Calculated properties

compound; space group; case; functional; result
Ba3Hf2TiO9; P-3m1; -; r2SCAN meta-GGA; "energy above the hull (EAH) 5 meV atom⁻¹; cohesive energy 6.84 eV per atom; D_calc 7.64 g cm⁻³; formation energy E_f calculated with spin–orbit coupling (SOC) -3.565 eV per atom"
BaSnZn; P-6m2; -; r2SCAN meta-GGA; "ε2^inter(0.5 eV) 7.8; ε2^inter(0.75 eV) 3.0; ε2^inter(1 eV) 10; ε2^inter(1.25 eV) 28; ε2^inter(1.5 eV) 25; ε2^inter(2 eV) 9.1"
C10H11BrN4; P-1; -; r2SCAN+rVV10; "hole effective mass mh* at 5° from the (001) normal 2.6 m_e; hole eff. mass (b direction) 11 m_e"
AuAt; C2/m; -; r2SCAN+rVV10 shifted to the HSE06 gap; "zero-frequency electronic refractive index 2.82; electronic dielectric constant 7.95; refractive index n (λ = 589 nm) 3.25; double refraction at long wavelengths 0.170; birefringence value (Δn) at λ = 589 nm 0.482; threshold energy for direct absorption of 1 per micrometer 1.68 eV"
La2Os2Cl; P63/mmc; 189Os Mössbauer spectrum; r2SCAN+rVV10; Os IS (vs. 189Ir source) -2.33 mm/s
Mg2Rh6N; Fm-3m; -; r2SCAN meta-GGA; "number of electrons in occupied 4d states per Rh atom 8.3; rhodium 4d band centre (filled states only, Fermi level at zero) -2.64 eV; number of electrons in occupied 2p states per N atom 3.9; nitrogen 2p band centre (filled states only, Fermi level at zero) -7.24 eV"
GaNiO4Zn; C2/c; -; r2SCAN+U; K0 191 GPa
KHgScF6; P-31c; -; r2SCAN meta-GGA; "energy above the hull (EAH) 54 meV atom⁻¹; cohesive energy 4.26 eV per atom; D_calc 4.18 g cm⁻³; formation energy E_f calculated with spin–orbit coupling (SOC) -3.078 eV per atom"
Cs3F6Pb; P2_1/c; -; r2SCAN meta-GGA; "energy above the hull (EAH) 41 meV atom⁻¹; cohesive energy 3.70 eV per atom; D_calc 4.89 g cm⁻³; formation energy E_f calculated with spin–orbit coupling (SOC) -2.656 eV per atom"
CaS7Y4; Cm; -; HSE06 hybrid DFT; calculated bandgap energy 1.94 eV
Sc4Bi2SbAs; P2/m; -; r2SCAN+rVV10; cell volume per atom 24.7 Å³/atom
C6H14Cl2Na2O9S2; C2/c; -; r2SCAN+rVV10; "number of electrons in occupied 1s states per H atom 0.6; hydrogen 1s band centre (filled states only, valence band top at zero) -5.20 eV; number of electrons in occupied 2p states per C atom 2.9; carbon 2p band centre (filled states only, valence band top at zero) -4.65 eV; number of electrons in occupied 2p states per O atom 4.9; oxygen 2p band centre (filled states only, valence band top at zero) -2.58 eV"
Ac2CuO4; I4/mmm; -; r2SCAN+U; magnetization M 0.00 μB per atom
Ca3In4La; P4/mmm; -; r2SCAN meta-GGA; E_f -0.60 eV per atom
In4IrPdSr2; Amm2; -; r2SCAN meta-GGA; K0 56 GPa
Ag2Mg5Pd; Pbam; -; r2SCAN meta-GGA; cell volume per atom 18.4 Å³/atom
AgAs4La2Pd3; P-4m2; -; r2SCAN meta-GGA; "plasma energy ħω_p 3.40 eV; root mean square (RMS) electron velocity on the Fermi surface 5.11 ×10⁵ m/s; ρλ 23.6 ×10⁻¹⁶ Ω m²; minimum plasma frequency 2.54 eV; maximum plasma frequency 3.76 eV; electrical resistivity times electron mean free path (ρ·λ) for transport along the best axis 19.2 ×10⁻¹⁶ Ω m²"
As2Pd2Sm; I4/mmm; -; r2SCAN meta-GGA; "shortest As–As distance 2.47 Å; shortest Pd–As bond length 2.53 Å; shortest Sm–As bond length 3.24 Å"
Zr6In2C; P4/mmm; -; r2SCAN meta-GGA; "CIE L* 77; color coordinate a* 1; colour coordinate b* -2; C* 2"
B3O9Sr3V; R-3; -; HSE06 hybrid DFT; calculated bandgap energy 3.22 eV
Ba2NiTaO6; Fm-3m; -; r2SCAN+U; "wavelength of the reflectance dip 640 nm; reflectance at the dip 1 %"
AsBiSc4Se2; P2/m; -; r2SCAN meta-GGA; "Sc 3d PDOS at EF (states/eV/Sc atom) 0.81; Bi 6s PDOS at EF (states/eV/Bi atom) 0.003; Bi 6p PDOS at EF (states/eV/Bi atom) 0.12; As 4s PDOS at EF (states/eV/As atom) 0.004; As 4p PDOS at EF (states/eV/As atom) 0.062; Se 4p PDOS at EF (states/eV/Se atom) 0.060"
CuGaNiPt; Pmmm; -; r2SCAN meta-GGA; "Re(ε) at 633 nm -8.2; absorptive part ε2 of the complex permittivity for 633 nm light 23"
IrSnV; F-43m; -; HSE06 hybrid DFT; calculated bandgap energy 1.25 eV